When CoMnB₈ (space group P2/m, #10) is calculated with DFT-PBEsol, the net moment is 0.1 μB/atom.
We ran LAK on Ni3Pd3InSn (space group Pmm2) and found that its net moment is 0.3 μB/atom.
We ran WC on Cs2FeGaS4 (space group C2) (-3% biaxial strain in the (001) plane) and found that its net moment is 0.0 μB/atom.
When Ta₂Co₂Mn₂O₉ (space group P3̄c1, #165) is calculated with PBE+U, the net moment is 1.1 μB/atom.